SO2 adsorbed on amorphous HfO2 with 6.7 OH per nm², coverage 0.84 per nm², intact by r2SCAN+rVV10 (remark: not checked against measurements; distant slab atoms move, so it may depend on the cell's size; one small patch, and a learned potential made the glass) -> E_slab+ads − E_slab − E_ads,free -1.19 eV
wurtzite-structured Al0.75Sc0.25N(0001) thin film with hafnium (0001) top and bottom electrodes shorted together, hcp hafnium contacts strained to fit a film 8 cation layers thick, ordered alloy with the less common cation in zigzag chains, single polarization domain by RPBE on r2SCAN+rVV10 geometries (remark: the same calculation in r2SCAN+rVV10 missed its lab check; an interface reacted; includes any change in the interface's bonding) -> n-type SBH difference between polarization states (away from minus toward the electrode) -0.73 eV
gas-phase reaction Hf(NCO)4 → Hf(NCO)3 + NCO by CCSD(T)//PBE0-D3(BJ) (remark: not checked against measurements) -> bond dissociation enthalpy at 298 K 530.9 kJ mol⁻¹
amorphous Si2N2O with 1.7 NH2, 3.4 OH and 3.4 NH per nm², reaction N-H* + PCl3 → N-PCl2* + HCl, 1.18 nm² cell, gas at 10 Pa by transition-state theory on ωB97M-V//r2SCAN+rVV10 (remark: r2SCAN+rVV10 missed its lab check on sticking probabilities; its edge-sharing tetrahedra may be unusually reactive; one patch of a glass that a learned potential made; the adsorbed by-product has given its proton to another atom; the saddle covers only part of the step; the slab has a lower form) -> log10(k_−1/s⁻¹) for the reverse step at 250 °C -1.6